{"formula": "bare buckled-dimer Si(100)-p(2×2) + Cl (10.2 nm⁻²)", "case": "recoil ejection of SiCl3 from the surface, kick along the outward normal to the group SiCl3 as a whole, which has 1 Si-Si bond to the surface and whose Si lies 1.03 Å below the highest atom, 1.18 nm² cell at 0 K", "xc": "r²SCAN molecular dynamics", "remark": "this method missed its lab check on differences between elements' cohesive energies; the threshold for a recoil of one of its atoms alone could be quite different", "recoil energy threshold [eV]": 3.23, "Eth(recoil)/E_removal(frozen atoms)": 1.25}